DFT results

With a collision-limit estimate on ωB97M-V//PBE0-D3(BJ), we obtain for the gas-phase reaction S(NMe2)2 → S(NMe2) + NMe2 (remark: not checked against measurements) a log10 k∞ (s⁻¹), upper bound, 200 °C of -2.2, a log10 k∞ (s⁻¹), upper bound, 300 °C of 1.7 and a log10 k∞ (s⁻¹), upper bound, 400 °C of 4.4. With TASK, we obtain for a Se vacancy near the interface of h-BN on monolayer WSe2 (1.6 Å from interface 2 on the monolayer WSe2 side, 3-fold W-coordinated site) (remark: one site in one model; shallow levels aren't counted) an equilibrium charge state at EF = E_VBM of monolayer WSe2 of 0.00 e and a stable charge state with the Fermi level at the conduction band minimum of monolayer WSe2 of -1 e. With PBEsol, we obtain for monoclinic (P21/c) HfO2 with Ga on 18.8% of the cation sites and compensating vacancies on 4.69% of the O sites (stress-free, one quasi-random Hf26Ga6O61 cell) (remark: not checked against measurements) a direction-averaged optical permittivity of 4.76. With r²SCAN+rVV10//rev-vdW-DF2, we obtain for adsorbed Al(CH3)3 on Al/Ni-terminated NiAl(110) (remark: the same calculation in rev-vdW-DF2 missed its lab check) a surface binding energy of the adsorbate, Eb (negative if bound) of -1.08 eV and an E_form (ref. Al(s), CH4(g), H2(g)) of 1.09 eV. With rev-vdW-DF2, we obtain for the loss of one Cl atom from adsorbed AlCl3 to the Al/Sc-terminated Al3Sc(111) surface, leaving AlCl2* and Cl* (remark: this method puts whole depositions too far uphill) a reaction energy at infinite separation of the adsorbed species of -0.23 eV. Calculations on the V_{N}–As_{N} pair in wurtzite GaN [P6_3mc, no. 186] (lowest-energy configuration for each charge state) with HSE06 (remark: not checked against measurements) yield a trap level Et − Ev (−/0) of 2.83 eV, a ∂(ε(0/-1) − E_VBM)/∂P of 4 meV/GPa and a pressure coefficient of the (0/-1) transition level relative to the conduction band, as depth below the CBM of 34 meV/GPa. With r²SCAN with a full core hole, we obtain for an O atom (neighbours Zn at 1.85 Å (which has 3 O), Zn at 1.90 Å (4 O), Zn at 1.94 Å (4 O); 2.81 Å from the defect) at an O vacancy (charge 0; the missing O was bonded to 1 In, 1 Ga and 1 Zn; nearest metals Ga at 1.7 Å, In at 1.8 Å, Zn at 2.5 Å, Zn at 3.3 Å and Zn at 3.5 Å) in amorphous InGaZnO_x (In/Ga/Zn molar ratio 1/3/6) (broadened by 1 eV, energy scale aligned to the experimental peak of ZnO) (remark: such values missed their lab check; a learned potential made the glass) a photon energy at which the O K-edge absorption cross section first reaches 0.25 Mb of 531.22 eV, an E_centroid (O K-edge XAS, 528–548 eV) of 538.42 eV, an energy of the 1st of 3 peaks in the oxygen K-edge X-ray absorption spectrum of 534.7 eV, an energy position of oxygen K-edge XANES peak 2 of 3 of 542.6 eV and a position of the 3rd of 3 oxygen K-edge X-ray absorption peaks of 546.4 eV. Calculations on an F atom (in F6Mo; bonded to Mo, and to In of the surface; one of 2 alike) of reacted MoF6 (turned into F6MoO (with O from the slab, on In and Zn)) on amorphous InGaZnO4 with 6.9 OH per nm² (coverage 0.86 per nm²) with HSE06 ΔSCF on r²SCAN+rVV10 geometries (remark: its lab check passed, but had no case like this; one small patch, and a learned potential made the glass; the surface is metastable, as it has a lower form; other products may be lower) yield a F 1s core-electron binding energy (CEBE) from the adsorbate-free substrate's vacuum level on a scale anchored to one measured line of 689.71 eV. Calculations on the etch step SOCl2(g) → Cl (on 1 Mg) + SOCl (on 2 Mg and 1 O) (SOCl2 breaking its S-Cl bond) on pristine MgO(100) (1.41 nm² supercell) with transition-state theory on rev-vdW-DF2//r²SCAN+rVV10 (remark: not checked against measurements; a lower path may exist) yield a log base 10 of the number of barrier crossings per second per open site from the gas at 25 °C and 1 Torr of -1.2, a log base 10 of the number of barrier crossings per second per open site from the gas at 250 °C and 1 Torr of -0.5, a log base 10 of the number of barrier crossings per second per open site from the gas at 600 °C and 1 Torr of 0.0, a log10 of the forward rate constant (s⁻¹) at 25 °C, starting from the adsorbed reactant of 0.4, a log10 of the forward rate constant (s⁻¹) at 250 °C, starting from the adsorbed reactant of 5.5 and a log10 of the forward rate constant (s⁻¹) at 600 °C, starting from the adsorbed reactant of 8.2. With BEEF-vdW on rev-vdW-DF2 geometries, we obtain for an ordered monolayer of the thiol C10H5F17S (R-SH → RS* + ½ H2, R = 1H,1H,2H,2H-perfluorodecyl) on bare Cu(111) (2.6 molecules per nm², 1 per cell) (remark: not checked against measurements) a work function of the bare surface of 4.99 eV. With r²SCAN+rVV10, we obtain for a C atom (bonded to 3 H and N; one of 6 alike) of intact adsorbed Al(NMe2)3 on bare RuAl(110) (coverage 1.00 per nm²) a minimum bond distance r_min(C–H) of 1.09 angstrom, a length of the longest carbon–hydrogen bond of 1.10 angstrom, a bonded C–N distance of 1.47 angstrom and a vertical offset Δz from the highest non-H atom of the pre-adsorption surface of 3.0 angstrom. With RPBE, we obtain for the phosphorus-containing Σ = 3 (112)[1-10] symmetrical tilt boundary in face-centred cubic Rh (1.41 solutes per nm² of boundary) (remark: the same calculation in r2SCAN missed its lab check) an impurity segregation energy at its preferred segregation site, relative to its preferred site in bulk rhodium (negative if bound) of -1.40 eV. With LC-ωPBE-D3(BJ)/SMD//B3LYP-D4, we obtain for the reaction of [SiH2(OH)(BH3)]⁻ with HF in water to give [BH4]⁻ and SiH2F(OH) (in pure water, 1 M undissociated molecules, continuum solvation only) (remark: ωB97M-V favors borates' fluorination far too much, to judge by measurements; the continuum hydrates HF too weakly; continuum solvation is poor at so high a charge) a free-energy change ΔG from reactants to products at 25 °C of -126.3 kJ mol⁻¹. With LDA on r²SCAN+rVV10 geometries, we obtain for a shorted capacitor of polar (Pca21) HfO2 (001) between Ta(110) electrodes (8 cation planes thick, bcc Ta strained to fit the film, abrupt single-domain model, polarization counted from cubic fluorite) (remark: the same calculation in r2SCAN+rVV10 missed its lab check; includes any change in the interface's bonding) an electron barrier with polarization pointing away from the electrode minus that with it pointing toward the electrode of -0.45 eV. With DD-RSH-CAM, we obtain for the Au_{i} defect in zinc-blende GeSi (remark: a lower state may be missing; a further charge may be stable; this method missed its lab check) a highest thermodynamically stable charge state of 1 e and a lowest charge state that is stable of 0.00 e. Calculations on the reaction Nb(N(CH3)2)5(g) + 2 SiCl4(g) + 3/2 H2(g) → NbSi2(s) + 5 HCN(g) + 5 CH4(g) + 8 HCl(g) with ωB97M-V with measured sublimation enthalpies and rev-vdW-DF2's formation energy of the solid (remark: this method missed its lab check) yield a reaction enthalpy at 298 K of 8.74 eV. With r²SCAN+rVV10, we obtain for the reaction [C6H13S]* + Ru(tmm)(CO)3 → [C6H13S]Ru(tmm)(CO)2* + CO (Ru(tmm)(CO)3 = tricarbonyl(trimethylenemethane)ruthenium) at a full inhibitor layer of hexanethiol (bound by HexSH → C6H13S* + ½ H2; 5.6 per nm²), less one molecule per cell, on clean TiN(100) surface (1.78 nm² surface unit cell) (remark: not checked against measurements; a higher saddle may lie on the way; an unconfirmed saddle; other bonds change too) an apparent barrier (transition state vs. separated reactants) of 2.40 eV. Calculations on the etch step (*O)3SnF + H2O(g) → (*O)2SnF(OH)···*OH (H2O adding across the Sn-O back bond; Sn in place of the reacting Si atom) on hydroxylated (101) face of α-cristobalite (SiO2) bearing 4.9 Q³ silanols per nm² (1.63 nm² supercell) with r²SCAN+rVV10 yield a d(Sn–O) of the new bond in the product of 1.96 angstrom and a d(O–H) of the new bond in the product of 0.98 angstrom. Calculations on La–Y co-doped polar o-phase Hf0.5Zr0.5O2 (Pca2_1) with La on 6.25% and Y on 6.25% of cation sites, compensated by vacancies on 3.12% of O sites (no applied stress, one SQS realization with cell contents Hf14Zr14La2Y2O62) with LDA (remark: not checked against measurements) yield a calculated Eg (counting any defect levels) of 3.76 eV. With ωB97M-V/SMD//B3LYP-D4 with 12 explicit outer waters, we obtain for the monocation [Ga(H3SiO4)2(H2O)4]⁺ in water solution (octahedral, singlet, ligand bound by 2 O, protonated at O ×6; ligand, in any protonation state: silicate) a sum of IAO charges on the outer-shell water molecules of 0.57 e. Calculations on the conversion of adsorbed CHCHCCH2O and adsorbed oxygen into adsorbed CCHCCH2O and adsorbed OH on Ru(10-11) with harmonic transition-state theory on RPBE//rev-vdW-DF2 yield a common logarithm of the rate constant of the forward reaction in s⁻¹ per site, at 200 °C and unit coverages of -0.7, a common logarithm of the rate constant of the forward reaction in s⁻¹ per site, at 300 °C and unit coverages of 1.7, a common logarithm of the rate constant of the forward reaction in s⁻¹ per site, at 400 °C and unit coverages of 3.4 and a log10 of the reverse rate constant in s⁻¹ at 300 °C, per site at unit coverages of 6.0. With a mean-field microkinetic model on rev-vdW-DF2 (worse than guessing on published processes), we obtain for thermal ALD of TiAl on Al-terminated γ-TiAl(110) from Ti(C6H6)2, then AlH3(N(CH3)3) (doses: 10 Pa for 2 s then 100 Pa for 10 s, with 5 s purges) (remark: this model missed its lab check; the model has no sink for the precursor's carbon, so any that stays limits growth; some by-products' volatility is assumed; saturation is unsure, as dense layers rebuild the surface; the cycles deposit an excess of the co-reactant's metal, off the film's composition; the co-reactant alone keeps depositing its own metal) a net Al GPC at 400 °C of 7400 atoms/nm² and a net Ti GPC at 400 °C of 0.22 atoms/nm². With LAK with a full core hole on r²SCAN geometries, we obtain for an O atom (of a hydroxyl; neighbours Ga at 1.88 Å (which has 4 O), Zn at 2.03 Å (4 O), Zn at 2.14 Å (6 O); H at 1.020 Å; 1.02 Å from the defect) at interstitial H (charge +1; as a hydroxyl; nearest metals Ga at 2.3 Å, Ga at 2.3 Å, Zn at 2.7 Å, In at 2.8 Å and Zn at 3.0 Å) in amorphous In-Ga-Zn oxide (In:Ga:Zn = 2:1:2) (remark: such values missed their lab check; a learned potential made the glass) an O K-edge absorption onset shift relative to the same atom without the defect of 1.26 eV and an E_centroid(with defect) − E_centroid(without defect) for the same atom's O K-edge absorption of 1.23 eV. Calculations on MoCl5 adsorbed on a full inhibitor layer of methanesulfonic acid (bound by MeSO3H → CH3SO3* + ½ H2; 5.9 per nm²), less one molecule per cell, on clean molybdenum (110) surface (1.54 nm² surface unit cell) with transition-state theory on r²SCAN+rVV10 (remark: not checked against measurements; each molecule is taken to wait as the bound ion; the adsorbed precursor is ionized, so this holds only at about one per cell; the reference layer relaxed to a lower form; with estimated vibrations) yield an Arrhenius activation energy for molecular desorption (400 °C) of 2.75 eV, a log10 A (s⁻¹), molecular desorption, 400 °C of 16.8, a log10 k_des (k_des in s⁻¹) for desorption of the intact molecule at 250 °C of -9.7, a log10 k_des (k_des in s⁻¹) for desorption of the intact molecule at 400 °C of -3.7 and a log10 k_des (k_des in s⁻¹) for desorption of the intact molecule at 550 °C of 0.0.